Calculated properties

Calculations on Pt5TiSb (space group P4/mmm) with r2SCAN yield a field gradient Vzz (Ti) of -1.72 ×10²¹ V/m², a field gradient's asymmetry (Ti) of 0.00, a quadrupole coupling size (Ti) of 10.3 MHz, a highest NQR line (Ti) of 2.20 MHz, a field gradient Vzz (Sb) of -4.35 ×10²¹ V/m² and a field gradient's asymmetry (Sb) of 0.00.